Computed values

Crystal & Space group & Method & Volume per atom [Å^3/atom] \\
\hline
Sr4CaO5 & R-3m & HSE & 16.4 \\
ordered Hg$_{0.75}$Cd$_{0.25}$S & I$\bar{4}$2m & HSE06+D3 & 24.8 \\